Computed values

BiSi2Se6 (P6_3/mcm) by r²SCAN+rVV10 -> mass per unit volume 5.16 g/cc, E_hull (compound itself excluded from the hull) 191 meV atom⁻¹, cohesive energy 3.42 eV per atom, electronic density of states at the Fermi level N(E_F) 0.19 per eV per atom
Y3ScSi3 (P21/c) by r²SCAN -> mass per unit volume 4.19 g/cc, E_hull (compound itself excluded from the hull) 13 meV atom⁻¹, cohesive energy 5.18 eV per atom, electronic density of states at the Fermi level N(E_F) 0.60 per eV per atom
ScZr8Co9Ni3Sn9 (P31m) by GGA-PBEsol -> mass per unit volume 8.29 g/cc, E_hull (compound itself excluded from the hull) 2 meV atom⁻¹, electronic density of states at the Fermi level N(E_F) 0.57 per eV per atom
Ir4Si3 (P-3m1) by r²SCAN -> mass per unit volume 13.72 g/cc, E_hull (compound itself excluded from the hull) 100 meV atom⁻¹, cohesive energy 6.67 eV per atom, electronic density of states at the Fermi level N(E_F) 0.31 per eV per atom
BaCu2O3 (I41/amd) by r²SCAN -> mass per unit volume 6.02 g/cc, E_hull (compound itself excluded from the hull) 40 meV atom⁻¹, cohesive energy 4.52 eV per atom
Ni10Ge3O16 (R-3m) by r²SCAN+U -> mass per unit volume 6.18 g/cc
HfTiTa4Nb4Se16 (P3m1) by optB88-vdW -> mass per unit volume 7.76 g/cc, E_hull (compound itself excluded from the hull) 2 meV atom⁻¹, electronic density of states at the Fermi level N(E_F) 0.26 per eV per atom
Y2In3N5 (P3m1) by r²SCAN -> mass per unit volume 6.45 g/cc, E_hull (compound itself excluded from the hull) 28 meV atom⁻¹, cohesive energy 4.75 eV per atom, electronic density of states at the Fermi level N(E_F) 0.09 per eV per atom
CoP2 (P21/c) by r²SCAN -> mass per unit volume 5.17 g/cc, cohesive energy 4.29 eV per atom, electronic density of states at the Fermi level N(E_F) 0.286 per eV per atom; vs lab value: CoP2 (monoclinic, P21/c): density 5.08 g/cm³ (300 K)
Th3SeS2 (I4/mmm) by r²SCAN -> mass per unit volume 9.52 g/cc, E_hull (compound itself excluded from the hull) 19 meV atom⁻¹, cohesive energy 6.30 eV per atom, electronic density of states at the Fermi level N(E_F) 0.64 per eV per atom
Zn2In2Se5 (P6_3/mmc) by r²SCAN+rVV10 -> mass per unit volume 5.28 g/cc, E_hull (compound itself excluded from the hull) 108 meV atom⁻¹, cohesive energy 3.11 eV per atom
Mn2MoO6 (P-1) by r²SCAN+U -> mass per unit volume 4.07 g/cc, E_hull (compound itself excluded from the hull) 89 meV atom⁻¹
FeF3 (I-4) by r²SCAN+U -> mass per unit volume 2.84 g/cc, E_hull (compound itself excluded from the hull) 279 meV atom⁻¹; vs lab value: FeF3 (R-3c): density 3.52 g/cm³ (293 K)
SrI2 (strontium iodide) (Pbca) by r²SCAN+rVV10 -> mass per unit volume 4.59 g/cc, E_hull (compound itself excluded from the hull) -691 meV atom⁻¹, cohesive energy 3.56 eV per atom; vs lab value: density 4.55 g/cm³, cohesive energy 225.5 kcal/mol
BaCu3NbO5 (P-1) by r²SCAN -> mass per unit volume 5.86 g/cc, E_hull (compound itself excluded from the hull) 40 meV atom⁻¹, cohesive energy 5.38 eV per atom
Li2Ti3VN6 (Pm) by r²SCAN -> mass per unit volume 3.73 g/cc, E_hull (compound itself excluded from the hull) 24 meV atom⁻¹, cohesive energy 5.69 eV per atom
K4Mg2OsTaO6F6 (I4/mmm) by r²SCAN+rVV10 -> mass per unit volume 5.29 g/cc, cohesive energy 5.25 eV per atom
In2Ge3N4 (P-1) by r²SCAN -> mass per unit volume 5.74 g/cc, E_hull (compound itself excluded from the hull) 120 meV atom⁻¹, cohesive energy 3.96 eV per atom, electronic density of states at the Fermi level N(E_F) 0.02 per eV per atom
Cd2Zn3O5 (Cmc2_1) by r²SCAN -> mass per unit volume 6.63 g/cc, E_hull (compound itself excluded from the hull) 27 meV atom⁻¹, cohesive energy 3.53 eV per atom
ZrSbN3 (R3c) by r²SCAN -> mass per unit volume 6.80 g/cc, cohesive energy 5.01 eV per atom
CuMnSc2O5 (P-6m2) by r²SCAN+U -> mass per unit volume 4.45 g/cc, E_hull (compound itself excluded from the hull) 40 meV atom⁻¹
MnCo2Ir (P4/nmm) by r²SCAN -> mass per unit volume 12.30 g/cc, E_hull (compound itself excluded from the hull) 33 meV atom⁻¹, cohesive energy 5.15 eV per atom, electronic density of states at the Fermi level N(E_F) 0.75 per eV per atom
Cs4Cu3AuTe14Se2 (P1) by r²SCAN+rVV10 -> mass per unit volume 5.74 g/cc, E_hull (compound itself excluded from the hull) 34 meV atom⁻¹, cohesive energy 2.91 eV per atom
W3SiN6 (P31m) by r²SCAN -> mass per unit volume 10.25 g/cc, E_hull (compound itself excluded from the hull) 16 meV atom⁻¹, cohesive energy 6.45 eV per atom, electronic density of states at the Fermi level N(E_F) 0.01 per eV per atom
CoGa2O5 (C2/m) by r²SCAN+U -> mass per unit volume 5.55 g/cc, E_hull (compound itself excluded from the hull) 65 meV atom⁻¹
Ba2PdTeO6 (I4/m) by r²SCAN -> mass per unit volume 6.91 g/cc, E_hull (compound itself excluded from the hull) 42 meV atom⁻¹, cohesive energy 4.66 eV per atom
MoO2F2 (P63) by r²SCAN+rVV10 -> mass per unit volume 3.41 g/cc, E_hull (compound itself excluded from the hull) 38 meV atom⁻¹, cohesive energy 5.11 eV per atom; vs lab value: MoO2F2 (phase not stated): density 3.49 g/cm³ (298 K)
AuSn2SiAs3 (Cm) by r²SCAN+rVV10 -> mass per unit volume 6.56 g/cc, E_hull (compound itself excluded from the hull) 105 meV atom⁻¹, cohesive energy 3.55 eV per atom, electronic density of states at the Fermi level N(E_F) 0.24 per eV per atom
Sr3TaO5 (P-3) by r²SCAN -> mass per unit volume 5.41 g/cc, E_hull (compound itself excluded from the hull) 89 meV atom⁻¹, cohesive energy 6.09 eV per atom, electronic density of states at the Fermi level N(E_F) 0.07 per eV per atom
CuMoO4 (copper molybdate) (C2/m) by r²SCAN -> mass per unit volume 5.00 g/cc, E_hull (compound itself excluded from the hull) 77 meV atom⁻¹, cohesive energy 5.05 eV per atom
Co3RuRh2 (R32) by r²SCAN -> mass per unit volume 10.61 g/cc, cohesive energy 5.12 eV per atom, electronic density of states at the Fermi level N(E_F) 0.693 per eV per atom
Al2ZrN3 (Cmc2_1) by r²SCAN -> mass per unit volume 4.44 g/cc, E_hull (compound itself excluded from the hull) 274 meV atom⁻¹, cohesive energy 6.00 eV per atom, electronic density of states at the Fermi level N(E_F) 0.22 per eV per atom